Calculated properties

r2SCAN gives TaZn₂N₃ (C2/m) an enthalpy of formation of -0.49 eV/atom.
TM predicts that Ta₃Sr₄NaO₁₂ (Im-3m) (remark: doubtful: it includes the strain energy of another functional's geometry) has an enthalpy of formation of -2.97 eV/atom.
r2SCAN predicts that Zn₄RhY (F-43m) has an enthalpy of formation of -0.53 eV/atom.
PBEsol gives AuNb₂Ta₃ (P4/mmm) an enthalpy of formation of -0.04 eV/atom.
PBEsol predicts that RuSrBa₂Sb₂O₆ (P-3m1) has an enthalpy of formation of -1.79 eV/atom.
LDA gives Al₄Sc₃YN₈ (Cm) (remark: doubtful: it includes the strain energy of another functional's geometry) an enthalpy of formation of -1.76 eV/atom.
LDA predicts that AlMn₂ (I4/mmm) (remark: doubtful: it includes the strain energy of another functional's geometry) has an enthalpy of formation of -0.31 eV/atom.
MS-PBEl gives a two-dimensional crystal of InSb₂Te₄ (R-3m) (1 layer) (remark: doubtful: it includes the strain energy of another functional's geometry) an enthalpy of formation of -0.14 eV/atom.
r²SCAN+D3(BJ) gives a sheet of ZrSn2S5Se (Cm) (1 layer) an enthalpy of formation of -0.87 eV/atom.
SevenNet-l3i5 (machine-learned potential) gives Ni₃Pd₃Co₄ (P3m1) an enthalpy of formation of 0.07 eV/atom.
PET-OMAD-S (machine-learned potential) gives AlLiK₂P₂ (Ibam) an enthalpy of formation of -0.66 eV/atom.
MACE-MPA-0 (machine-learned potential) predicts that a sheet of Na2TcI6 (R-3) (1 layer) (remark: doubtful: it includes the strain energy of another functional's geometry) has an enthalpy of formation of -0.76 eV/atom.
LDA gives CaBi2O4 (C2/m) (remark: doubtful: it includes the strain energy of another functional's geometry) an enthalpy of formation of -2.05 eV/atom.
rSCAN predicts that CaPbSn2O6 (Amm2) (remark: doubtful: it includes the strain energy of another functional's geometry) has an enthalpy of formation of -1.99 eV/atom.
HSE06 gives AlAg₂ (P4/nmm) (remark: doubtful: it includes the strain energy of another functional's geometry) an enthalpy of formation of 0.01 eV/atom.
HSE06 predicts that Ir4Sb4Te3S (R3) has an enthalpy of formation of -0.60 eV/atom.
BLYP+D3(BJ) predicts that ordered Mg₀.₅Zn₀.₅Ge₂O₅ (C2) (remark: doubtful: it includes the strain energy of another functional's geometry) has an enthalpy of formation of -1.72 eV/atom.
r²SCAN+rVV10 predicts that PbMgS₂ (R-3m) has an enthalpy of formation of -1.18 eV/atom.
WC gives Mn2Al5Cd7 (C2) (remark: doubtful: it includes the strain energy of another functional's geometry) an enthalpy of formation of 0.07 eV/atom.
BEEF-vdW predicts that CuAu₃Ag₃ (Imm2) (remark: doubtful: it includes the strain energy of another functional's geometry) has an enthalpy of formation of 0.00 eV/atom.
PET-OMat-S (machine-learned potential) predicts that ZnCuAuHf (F-43m) has an enthalpy of formation of -0.32 eV/atom.
PBEsol predicts that Ga4AlPSb4 (R3m) has an enthalpy of formation of -0.14 eV/atom.
HSE06 gives Au₄VHf (P4/mmm) (remark: doubtful: it includes the strain energy of another functional's geometry) an enthalpy of formation of -0.42 eV/atom.
rev-vdW-DF2 gives TiSe (titanium monoselenide) (Pnma) (remark: doubtful: it includes the strain energy of another functional's geometry) an enthalpy of formation of -1.17 eV/atom. When TiSe (phase not stated) is measured, the formation enthalpy is -222 kJ/mol (298.15 K, provisional value, uncertainty 42 kJ/mol, phase homogeneity range uncertain, calorimetry).
PBEsol predicts that CuAu₈Ge₂ (C2/m) has an enthalpy of formation of 0.03 eV/atom.
r2SCAN predicts that MnMg₂I₆ (P-31m) (remark: doubtful: it includes the strain energy of another functional's geometry) has an enthalpy of formation of -1.25 eV/atom.
MACE-MPA-0 (machine-learned potential) gives Cu₁₂PtCo (R-3) (remark: not the ground state) an enthalpy of formation of 0.01 eV/atom.
r2SCAN predicts that SnCu₂Tl₂Se₄ (Fmm2) has an enthalpy of formation of -0.37 eV/atom.
PET-OMat-S (machine-learned potential) predicts that NiPd3Al4Pb4 (P-43m) has an enthalpy of formation of -0.21 eV/atom.
mBEEF gives a two-dimensional crystal of RuCuBr₆ (C2/m) (1 layer) (remark: doubtful: it includes the strain energy of another functional's geometry) an enthalpy of formation of -0.41 eV/atom.
SCAN gives Ag₂PtPdK₁₀O₄ (I4/mmm) (remark: doubtful: it includes the strain energy of another functional's geometry) an enthalpy of formation of -0.78 eV/atom.
PET-OMat-S (machine-learned potential) gives Sc₂La₂Sb₂P (I4/mmm) an enthalpy of formation of -1.11 eV/atom.